{"compound": "wurtzite GaN with Zn on 12.5% of the cation sites and compensating vacancies on 4.17% of the N sites", "system": "stress-free, one quasi-random Ga42Zn6N46 cell", "method": "r2SCAN+rVV10", "remark": "this method missed its lab check", "optical permittivity perpendicular to c": 5.79, "optical permittivity along c": 5.94}
{"compound": "hydroxylated m-HfO2(-111) slab with 2.3 singly coordinated and 2.3 bridge-bonded OH groups per nm² of surface", "system": "O atom (in C5MoO5; bonded to C; O-C 1.15 Å) of the adsorbed product of the step Mo(CO)6 → Mo(CO)5* + CO, areal coverage of 0.76 per square nanometer", "method": "r2SCAN+rVV10", "remark": "the product may have lower forms", "height above the adsorbate-free surface's top heavy atom [Å]": 4.3}
{"compound": "CH3C(CH3)NC(CH3)N(a) → CH3C(CH2)NC(CH3)N(a) + H(a) on NiAl(110)-Al/Ni", "method": "RPBE//rev-vdW-DF2", "remark": "not checked against measurements", "reaction energy (each species adsorbed separately) [eV]": 0.03}
{"compound": "AlN(0001), with NH2 on three in four of the top Al atoms and NH3 on the rest, carrying the product of N-H* + MoF6 → N-MoF5* + HF", "system": "H2 adsorbed, 1.00 nm² cell, gas at 10 Pa", "method": "transition-state theory on r2SCAN+rVV10", "remark": "not checked against measurements; the polar slab has an unscreened field; the precursor's own reaction is doubtful; the reference surface relaxed to a lower form", "log10 of the equilibrium fractional coverage by the intact molecule, ignoring reactions (250 °C)": -7.9}
{"compound": "glassy Ga2O3", "system": "O atom (bonded to 4 Ga at 1.94 to 2.04 Å), defect-free quenched configuration #4", "method": "HSE06 on r2SCAN geometries", "remark": "such values missed their lab check; a learned potential made the glass", "quadrupole coupling C_Q of ¹⁷O [MHz]": 2.45}
{"compound": "amorphous oxide with a metal composition of In:Ga:Zn = 3:1:1", "system": "O atom (neighbours Ga at 1.93 Å (which has 5 O), Zn at 1.96 Å (4 O), Zn at 2.02 Å (4 O), In at 2.20 Å (4 O); 3.29 Å from the defect) at an O vacancy holding one H (charge -1; as H on metal; the missing O was bonded to 3 In; nearest metals In at 1.8 Å, In at 2.0 Å, In at 2.5 Å, Zn at 2.6 Å and In at 3.6 Å)", "method": "DFT-r2SCAN", "remark": "such values missed their lab check; a learned potential made the glass; metals trap two of the electrons, and in HSE06 such forms are almost never as stable as charge +1", "quadrupole coupling C_Q of ¹⁷O [MHz]": -2.98, "field-gradient asymmetry η": 0.16}
{"compound": "Pca2_1 Hf0.5Zr0.5O2:(La,Sc) with 3.12% La and 3.12% Sc on the cation sublattice and 1.56% charge-compensating V_O on the O sublattice", "system": "relaxed lattice parameters and positions (zero stress), one Hf15Zr15LaScO63 SQS, no configurational averaging", "method": "r2SCAN+rVV10", "volume per cation site [Å³]": 33.74, "mean polar displacement of the anions from their fluorite sites [Å]": 0.279}
{"compound": "HfO2 with molybdenum on 12.5% of its cation sites and charge-compensating vacancies on 6.25% of its cation sites, in the polar orthorhombic Pca2_1 phase", "system": "fully relaxed, one Hf26Mo4O64 special quasirandom structure (SQS), single-domain, x_1 along the long axis and x_3 along P, with P referenced to fluorite", "method": "DFT-HSE06", "remark": "not checked against measurements; functionals disagree widely", "piezoelectric constant e33 [C/m²]": -1.05}
{"compound": "ruthenium", "space_group": "#194", "system": "Au solute atom at the (0001) surface, non-reconstructed (01-19) stepped surface, terraces of average width 10.5 Å bounded alternately by A and B steps, for the densely packed B step with triangular microfacets, Au line density 1/(8.1 Å) along the step, atomic Au adsorbed on the terrace in the fcc position", "method": "DFT-PBEsol", "height above the unrelaxed terrace [Å]": 2.11, "shortest Au-Ru distance [Å]": 2.67}
{"compound": "process e⁻ + Zr(NH2)2 → Zr(NH2)⁻ + NH2 (DEA, gas phase)", "method": "r2SCAN-D4//ωB97X-D3(BJ)", "remark": "not checked against measurements; a ground state's spin is unsure", "thermochemical threshold energy at 0 K [eV]": 3.70}
{"compound": "gaseous PtF", "system": "name: platinum monofluoride", "method": "PBE0-D3(BJ)//ωB97X-D3(BJ)", "remark": "not checked against measurements; includes a large, rough spin-orbit shift", "vertical ionization energy [eV]": 9.95, "anion vertical detachment energy [eV]": 2.17}
{"compound": "bare C54-TiSi2(001) slab", "system": "reaction [C5H7O2]* + Hf(NMe2)4 → NMe2* + [C5H7O2]Hf(NMe2)3* (Hf(NMe2)4 = tetrakis(dimethylamido)hafnium) at a full inhibitor layer of acetylacetone (enol) (bound by Hacac → C5H7O2* + H*; 2.6 per nm²), supercell area 1.57 nm², p_gas = 10 Pa", "method": "transition-state theory on rev-vdW-DF2//r2SCAN+rVV10", "remark": "not checked against measurements; from a constrained structure, not a true saddle; other bonds change too; the product can fall back, so it assumes a further step that takes 1 s; the slab has a lower form; with estimated vibrations", "log10 of the net rate per site in s⁻¹, ignoring competing reactions (150 °C)": -26.0, "log10 of the net rate per site in s⁻¹, ignoring competing reactions (250 °C)": -24.6, "log10 of the net rate per site in s⁻¹, ignoring competing reactions (350 °C)": -23.7}